Computed values

Q: What does LAK on r2SCAN geometries give for an O atom (bonded to 3 In and 1 Zn; 3.52 Å from the defect) at interstitial H (charge -1; as a hydroxyl; nearest metals Zn at 2.6 Å, Zn at 2.7 Å, In at 2.7 Å, Ga at 3.1 Å and Ga at 3.3 Å) in amorphous InGaZnO4 (remark: such values missed their lab check; a learned potential made the glass; metals trap two of the electrons, and in HSE06 such forms are almost never as stable as charge +1; includes a lasting rearrangement of the glass)?
A: The quadrupole coupling C_Q of ¹⁷O is 1.84 MHz.